Simulation summary

* BaHCl(001) [P4/nmm]/Si(100) [Fd-3m] junction: r²SCAN+rVV10 work of separation (WoS) 0.437 J/m², shortest nearest-neighbour distance across the interface 2.38 Å, interface dipole potential -0.856 eV
* Y2SiO5(20-1) [C2/c]/Ca3SiO(100) [Pnma] junction: r²SCAN+rVV10 work of separation (WoS) 1.19 J/m², shortest nearest-neighbour distance across the interface 2.27 Å, interface dipole potential -0.181 eV
* Be(0001) [P6_3/mmc]/GaAs(110) [F-43m] junction: r²SCAN+rVV10 (remark: this method failed a lab check: work of separation) work of separation (WoS) 1.24 J/m²
* PdSe2 on ZrSeS: r²SCAN+rVV10 with HSE06 band edges (remark: this method failed a lab check: barrier for holes) barrier height for holes going from ZrSeS to PdSe2 -0.201 eV
* Ti5Si4(001) [P4_12_12]/Nb3Se4(10-10) [P6_3/m] junction: r²SCAN+rVV10 work of separation (WoS) 1.86 J/m², shortest nearest-neighbour distance across the interface 2.49 Å, Φ(Ti5Si4) − Φ(Nb3Se4) 0.0257 eV
* Mg(0001) [P6_3/mmc] contact to BaCu2Se2(101) [Pnma]: r²SCAN+rVV10 with HSE06 band edges (remark: this method failed a lab check: a barrier's change between two metals on one substrate) electron injection barrier 0.547 eV, hole injection barrier 1.14 eV
* TaSi2(10-10) [P6_422]/BaB2Se6(001) [Cmce] junction: r²SCAN+rVV10 shortest nearest-neighbour distance across the interface 2.36 Å, interface dipole potential -1.16 eV
* YNiSb(110) [F-43m]/RbAgO(101) [I4/mmm]: r²SCAN+rVV10 with HSE06 band edges barrier height for holes going from YNiSb to RbAgO 2.59 eV, barrier height for electrons going from RbAgO to YNiSb 0.107 eV
* Fm-3m NdN(100) on P-3m1 MgBe2N2(0001): r²SCAN+rVV10 work of separation (WoS) 0.948 J/m², shortest nearest-neighbour distance across the interface 1.77 Å, interface dipole potential -1.22 eV
* Pmn21 Cu3PSe4(010) on R-3m Ca2PI(0001): r²SCAN+rVV10 work of separation (WoS) 0.188 J/m², shortest nearest-neighbour distance across the interface 3.38 Å, interface dipole potential 0.289 eV
* Ni2Si(100) [Pnma]/Rb2PtS2(001) [Immm] junction: r²SCAN+rVV10 (remark: this method failed a lab check: work of separation) work of separation (WoS) 1.10 J/m²
* Pnma TiSi(210) on P-3m1 BaMg2Bi2(10-11): r²SCAN+rVV10 with HSE06 band edges (remark: this method failed a lab check: a barrier's change between two metals on one substrate) electron injection barrier 0.719 eV
* Pd3P2S8(0001) [P-3m1]/SnSb2Te4(0001) [R-3m] junction: r²SCAN+rVV10 work of separation (WoS) 0.0999 J/m², shortest nearest-neighbour distance across the interface 3.31 Å, interface dipole potential 0.0777 eV
* Pm-3m YPd3(111) on R-3m RbErO2(0001): r²SCAN+rVV10 with HSE06 band edges (remark: this method failed a lab check: a barrier's change between two metals on one substrate; 4f levels left out) electron injection barrier 4.36 eV, hole injection barrier 0.733 eV
* HfTa3C4 in Pm-3m, partner: Zn(0001): a learned potential, on a structure that it relaxed and DFT didn't MLIP work of adhesion Wad with Zn(0001) (MLIP-relaxed structure, no DFT relaxation) 1.43 J/m², wetting ratio with the zinc (0001) surface predicted by a machine-learning force field on a geometry optimised by that force field and not by DFT 1.185
* WC(10-10) [P-6m2] contact to MgS(100) [Fm-3m]: r²SCAN+rVV10 with HSE06 band edges (remark: this method failed a lab check: a barrier's change between two metals on one substrate) electron injection barrier 1.74 eV, hole injection barrier 2.10 eV
* PtCoO2(01-12) [R-3m] contact to LaOS(110) [Cmce]: r²SCAN+rVV10 with HSE06 band edges (remark: this method failed a lab check: a barrier's change between two metals on one substrate) electron injection barrier 2.11 eV, hole injection barrier 0.403 eV
* ScNiSb(110) [F-43m]/GeS(001) [Pnma] junction: r²SCAN+rVV10 work of separation (WoS) 1.33 J/m², shortest nearest-neighbour distance across the interface 2.21 Å, interface dipole potential -0.642 eV
* Pt6Si5(001) [P2_1/m]/TiS2(0001) [P-3m1] junction: r²SCAN+rVV10 shortest nearest-neighbour distance across the interface 2.35 Å, interface dipole potential -0.612 eV
* GaAs(110) [F-43m]/BaTiO3(100) [P4mm] junction, coincidence cell 4: r²SCAN+rVV10 work of separation (WoS) 0.613 J/m², shortest nearest-neighbour distance across the interface 1.97 Å, interface dipole potential 0.0525 eV
* bilayer with GeI2 on top of CdI2: HSE06 with r²SCAN's spin-orbit shift calculated bandgap of CdI2 3.12 eV, calculated bandgap of GeI2 2.66 eV
* PtSe2(0001) [P-3m1]/CaSO4(001) [Cmcm] junction: r²SCAN+rVV10 (remark: this method failed a lab check: work of separation) work of separation (WoS) 0.253 J/m²
* Fm-3m CaS(100) on Fddd RuAl2(001): r²SCAN+rVV10 with HSE06 band edges barrier height for holes going from CaS to RuAl2 -2.81 eV, barrier height for electrons going from RuAl2 to CaS -0.00435 eV
* TlI(001) [Cmcm]/Ag2SiS3(001) [P2_1/c]: r²SCAN+rVV10 with HSE06 band edges barrier height for holes going from TlI to Ag2SiS3 0.0688 eV, barrier height for electrons going from Ag2SiS3 to TlI -0.189 eV